Computed values

formula & symmetry & system & method & remark & EA [eV] & experiment \\
\hline
La6BO6N3 & Cmcm & (010) surface, ending in 2 O over LaN, from the bulk band edges & r2SCAN meta-GGA & - & 2.94 & - \\
BiBaBS$_4$ & C2/m, #12 & (20-1) surface plane, terminated by Ba over S, from the bulk band edges & r2SCAN meta-GGA & - & 2.83 & - \\
double perovskite TaAlCa$_2$O$_6$ & - & (001) surface plane, terminated by Ca$_2$O$_2$ over 2 O, from the bulk band edges & r2SCAN meta-GGA & - & 0.10 & - \\
BaLiSb & P6$_3$/mmc, #194 & (10-10) surface plane, terminated by half a plane of Ba over LiSb, from the bulk band edges & r2SCAN+rVV10 & - & 1.90 & - \\
Cs2RbCo(CN)6 & P21/c & (001) surface, ending in half a plane of Cs2N2 over C, from the bulk band edges & r2SCAN meta-GGA & - & 1.64 & - \\
In$_2$Si$_2$O$_7$ & C2/m, #12 & (010) surface plane, terminated by In over 2 O, from the bulk band edges & r2SCAN meta-GGA & - & 3.48 & - \\
BaGeF$_6$ & R-3m, #166 & (10-10) surface plane, terminated by F (out of 3 F) over 2 F (out of 3 F) and BaGe, from the bulk band edges & HSE06 hybrid DFT & - & 2.22 & - \\
FeMo2S4 & C2/c & (20-1) surface, ending in half a plane of S over Mo, Mo, half a plane of S, half a plane of S, 2 S and 2 S, from the bulk band edges & r2SCAN meta-GGA & - & 4.67 & - \\
TiKCs$_2$F$_6$ & Immm, #71 & (011) surface plane, terminated by half a plane of K over Cs, from the bulk band edges & r2SCAN+U & The ionisation energy lies outside the usual range, so it may be wrong & -0.28 & - \\
MnSiN$_2$ & Pna2$_1$, #33 & (010) surface plane, terminated by N over MnSi, from the bulk band edges & r2SCAN meta-GGA & - & 2.34 & - \\
ScAlB$_2$O$_6$ & R-3, #148 & (2-1-16) surface plane, terminated by O over B, O, O, O, ScAl and O, from the bulk band edges & HSE06 hybrid DFT & - & 1.89 & - \\
AlLaBa$_2$Te$_5$ & Cmc2$_1$, #36 & (100) surface plane, terminated by half a plane of AlLaBa2Te5 over AlLaBa2Te5, from the bulk band edges & r2SCAN+rVV10 & - & 3.37 & - \\
MoAl$_2$O$_6$ & P4$_2$/mnm, #136 & (110) surface plane, terminated by O (out of 3 O) over 2 O (out of 3 O) and Al$_4$Mo$_2$O$_6$, from the bulk band edges & r2SCAN meta-GGA & - & 6.48 & - \\
X2-Lu$_2$SiO$_5$ & - & (10-1) surface plane, terminated by O over O and Lu, from the bulk band edges & HSE06 hybrid DFT & - & 2.09 & - \\
Mn2CrSbO6 & P21/c & (101) surface, ending in O over O and O, from the bulk band edges & r2SCAN+U & - & 3.63 & - \\
BaP$_8$ & P-1, #2 & (001) surface plane, terminated by P over P and BaP, from the bulk band edges & r2SCAN meta-GGA & - & 3.72 & - \\
Ag3FeF8 & P1 & (110) surface, ending in 2 F over F and F, from the bulk band edges & r2SCAN meta-GGA & - & 8.18 & - \\
MoCu$_2$O$_4$ & Fddd, #70 & (110) surface plane, terminated by O over Cu$_2$MoO$_2$, from the bulk band edges & HSE06 hybrid DFT & - & 4.05 & - \\
GdY15O24 & C2 & (001) surface, ending in YO3 over 2 Y, from the bulk band edges & HSE06 hybrid DFT & - & 0.19 & - \\
Be$_2$Rb$_2$Si$_2$O$_7$ & Pnn2, #34 & (010) surface plane, terminated by Si over Be$_2$O$_6$, from the bulk band edges & r2SCAN meta-GGA & - & 1.45 & - \\
ordered Ga$_{0.25}$Al$_{0.75}$As & P-43m, #215 & (110) surface plane, terminated by Al$_2$As$_2$ over GaAlAs$_2$, from the bulk band edges & HSE06 hybrid DFT & - & 3.76 & - \\
CdSe & P6$_3$mc, #186 & (10-10) surface plane, terminated by CdSe over Cd$_2$Se$_2$, from the bulk band edges & r2SCAN+rVV10 & - & 5.05 & CdSe (hexagonal, P63mc): electron affinity 4.95 eV \\
Mg$_6$Ge$_2$Si & Immm, #71 & (013) surface plane, terminated by 3 Mg over Ge$_2$Si, from the bulk band edges & r2SCAN meta-GGA & - & 2.79 & - \\
InLaF$_6$ & Fm-3m, #225 & (210) surface plane, terminated by F over F, F, LaInF$_2$ and F, from the bulk band edges & HSE06 hybrid DFT & - & 3.67 & - \\
UNa$_2$O$_4$ & Pbam, #55 & (010) surface plane, terminated by NaO over O, from the bulk band edges & HSE06 hybrid DFT & - & 2.24 & - \\
Sn$_3$Co$_2$Te$_3$ & R-3, #148 & (10-11) surface plane, terminated by half a plane of Sn$_2$Te$_2$ over SnTe$_2$, from the bulk band edges & r2SCAN meta-GGA & - & 4.17 & - \\
NbGdBa$_2$O$_6$ double perovskite & I4/m, #87 & (110) surface plane, terminated by O over GdNbO$_2$, from the bulk band edges & HSE06 hybrid DFT & - & 1.72 & - \\
kröhnkite (Na$_2$Cu(SO$_4$)$_2$·2H$_2$O) & - & (010) surface plane, terminated by H over O, from the bulk band edges & HSE06 hybrid DFT & - & 3.69 & - \\
CaAg$_2$C$_2$O$_6$ & R-3, #148 & (0001) surface plane, terminated by Ag over CO$_3$, from the bulk band edges & HSE06 hybrid DFT & - & 3.42 & - \\
InSbS$_3$ & Pnma, #62 & (001) surface plane, terminated by S over Sb, from the bulk band edges & HSE06 hybrid DFT & - & 4.35 & - \\
Cs3Au2Br11 & P21/c & (001) surface, ending in Br over Br and AuBr, from the bulk band edges & r2SCAN+rVV10 & - & 5.23 & - \\
HfMnSb$_2$O$_8$ & Cmmm, #65 & (130) surface plane, terminated by half a plane of Sb over 2 O, from the bulk band edges & HSE06 hybrid DFT & - & 4.36 & - \\